First-principles data

formula & theory & remark & result \\
\hline
YGe(010) (Cmcm)/PdCu$_3$(111) (Pm$\bar{3}$m) stack & r²SCAN+rVV10 & - & work of separation 2.83 J m-2; minimum interfacial distance 2.41 angstrom; work function of YGe minus that of PdCu$_3$ -0.52 eV \\
ScAl$_3$(100) (Pm$\bar{3}$m) contact to SnO(001) (P4/nmm) & r²SCAN+rVV10 with HSE06 band edges & this method failed a lab check: a barrier's change between two metals on one substrate & electron Schottky barrier -0.06 eV; hole Schottky barrier 0.30 eV \\
Ba$_4$Sb$_2$O(001) (I4/mmm)/WS$_2$(0001) (P6$_3$/mmc) stack & r²SCAN+rVV10 & - & work of separation 0.46 J m-2; minimum interfacial distance 3.29 angstrom; dipole-induced potential shift at the interface -0.99 eV \\
Ta$_2$Se bilayer & r²SCAN+rVV10 & - & out-of-plane interlayer stiffness 72.3 GPa/nm; tangential stiffness 32.9 GPa/nm; vertical distance between the layers' facing surface atoms 2.776 angstrom \\
Si$_{1-x}$Ge$_x$ (x = 0.0625)/Si$_{1-x}$Ge$_x$ (x = 0.625) interface (substrate: Si$_{0.9375}$Ge$_{0.0625}$(001)) & HSE06 + SOC & - & conduction band offset E$_c$(Si$_{0.375}$Ge$_{0.625}$) − E$_c$(Si$_{0.9375}$Ge$_{0.0625}$) 0.217 eV; valence band offset E$_v$(Si$_{0.9375}$Ge$_{0.0625}$) − E$_v$(Si$_{0.375}$Ge$_{0.625}$) -0.589 eV; calculated bandgap of Si$_{0.9375}$Ge$_{0.0625}$ 1.094 eV; calculated bandgap of Si$_{0.375}$Ge$_{0.625}$ 0.722 eV \\
C2/m TiO(001) on Pna21 ZnGeN2(010) & r²SCAN+rVV10 & this method failed a lab check: work of separation & work of separation 2.91 J m-2 \\
InP(110) (F$\bar{4}$3m) on top of CuAlTe$_2$(110) (I$\bar{4}$2d) & HSE06 & this method missed its lab check & conduction band offset E$_c$(InP) − E$_c$(CuAlTe$_2$) -1.24 eV \\
2D heterostructure SiH/HfNBr & r²SCAN+rVV10 with HSE06 band edges & this method failed a lab check: barrier for holes & valence band offset E$_v$(HfNBr) − E$_v$(SiH) -1.440 eV \\
K$_{0.5}$Ag$_{0.5}$Nb$_{0.5}$Sb$_{0.5}$O$_3$/PbZrO$_3$ interface (substrate: NdScO$_3$(001)) & a dielectric-dependent hybrid + SOC & this method failed a lab check: barrier for electrons & conduction band offset E$_c$(PbZrO$_3$) − E$_c$(K$_{0.5}$Ag$_{0.5}$Nb$_{0.5}$Sb$_{0.5}$O$_3$) 0.155 eV \\
TiC(100) (Fm$\bar{3}$m) contact to BaI$_2$(100) (Pnma) & r²SCAN+rVV10 with HSE06 band edges & this method failed a lab check: a barrier's change between two metals on one substrate & electron Schottky barrier 1.54 eV; hole Schottky barrier 2.35 eV \\
BeO(11$\bar{2}$0) (P6$_3$mc)/RuSi(110) (P2$_1$3) stack & r²SCAN+rVV10 & - & work of separation 0.66 J m-2; minimum interfacial distance 1.78 angstrom; dipole-induced potential shift at the interface -1.81 eV \\
Cu(111) (Fm$\bar{3}$m)/MgF$_2$(110) (P4$_2$/mnm) stack & r²SCAN+rVV10 & this method failed a lab check: work of separation & work of separation 0.56 J m-2 \\